Crystal  Space group  System  Method  Remark  Result
rhombohedral Ga$_7$P$_2$As$_3$Sb$_2$  R3m, #160  on the lattice of In7P2As3Sb2  DFT-r2SCAN  -  nearest-neighbor distance averaged over all atoms 2.612 Å; average distance from the Ga site to its 4 nearest neighbors 2.678 Å
rhombohedral TcCsF$_6$  R$\bar{3}$m, #166  +3% biaxial strain in the (0001) plane, other dimensions held  DFT-r2SCAN  -  nearest-neighbor distance averaged over all atoms 2.054 Å; minimum first-shell distance around F 1.879 Å; largest F–ligand distance in the first coordination shell 1.879 Å
alpha-zinc pyrovanadate  -  on the lattice of Ni2V2O7  DFT-r2SCAN  -  nearest-neighbor distance averaged over all atoms 1.738 Å; average distance from the Zn site to its 5 nearest neighbors 2.007 Å
monoclinic NbRb$_2$Br$_2$I$_4$  C2/m, #12  +1.5% uniaxial strain along [100], other dimensions held  DFT-r2SCAN  -  nearest-neighbor distance averaged over all atoms 2.920 Å; minimum first-shell distance around Nb 2.549 Å; largest Nb–ligand distance in the first coordination shell 2.831 Å
orthorhombic Mo$_2$Ag$_3$CuTe$_8$  F222, #22  +2% biaxial strain in the (010) plane, other dimensions held  r²SCAN+rVV10  -  nearest-neighbor distance averaged over all atoms 2.615 Å; minimum first-shell distance around Ag 2.745 Å; largest Ag–ligand distance in the first coordination shell 3.100 Å
orthorhombic NiCo$_5$NbTi  Pmm2, #25  on the lattice of TiNbCo5Al  DFT-r2SCAN  doubtful  nearest-neighbor distance averaged over all atoms 2.515 Å; average distance from the Ni site to its 12 nearest neighbors 2.556 Å
tetragonal SiGeO$_4$  I$\bar{4}$, #82  -  DFT-HSE06  doubtful: two programs disagree under PBEsol  nearest-neighbor distance averaged over all atoms 1.636 Å
MnAu6Ag2  C2/m  +2.4% biaxial strain in the (100) plane, other dimensions held  DFT-r2SCAN  -  nearest-neighbor distance averaged over all atoms 2.897 Å; minimum first-shell distance around Ag 2.903 Å; largest Ag–ligand distance in the first coordination shell 3.028 Å
AuRh7  Fm-3m  +2.4% uniaxial strain along [110], other dimensions held  DFT-r2SCAN  -  nearest-neighbor distance averaged over all atoms 2.716 Å; minimum first-shell distance around Rh 2.716 Å; largest Rh–ligand distance in the first coordination shell 2.781 Å
hexagonal Al$_3$MnNi$_2$Y$_3$  P$\bar{6}$2m, #189  spins up-up-down  DFT-PBEsol  -  nearest-neighbor distance averaged over all atoms 2.692 Å
rhombohedral PrTlS$_2$  R$\bar{3}$m, #166  on the lattice of KPrS2  DFT-PBEsol  -  nearest-neighbor distance averaged over all atoms 2.903 Å; average distance from the Tl site to its 6 nearest neighbors 3.204 Å
2H-niobium diselenide  -  +4.5% uniaxial strain along [1-100], other dimensions held  r²SCAN+D3(BJ)  -  nearest-neighbor distance averaged over all atoms 2.610 Å; minimum first-shell distance around Se 2.610 Å; largest Se–ligand distance in the first coordination shell 2.637 Å
rhombohedral TcKCl$_6$  R$\bar{3}$m, #166  +3.38% shear strain between [1-100] and [11-20]  DFT-r2SCAN  -  nearest-neighbor distance averaged over all atoms 2.437 Å; minimum first-shell distance around Cl 2.304 Å; largest Cl–ligand distance in the first coordination shell 2.305 Å
orthorhombic cadmium metavanadate (CdV$_2$O$_6$)  Amm2, #38  on the lattice of ZnV2O6  DFT-HSE06  -  nearest-neighbor distance averaged over all atoms 1.739 Å; average distance from the Cd site to its 5 nearest neighbors 2.115 Å
monoclinic Y$_5$S$_6$  C2/m, #12  +1.12% shear strain between [010] and [001]  DFT-r2SCAN  -  nearest-neighbor distance averaged over all atoms 2.737 Å; minimum first-shell distance around Y 2.727 Å; largest Y–ligand distance in the first coordination shell 2.777 Å
CrAu3  P63/mmc  spins up-up-down-down  DFT-PBEsol  -  nearest-neighbor distance averaged over all atoms 2.819 Å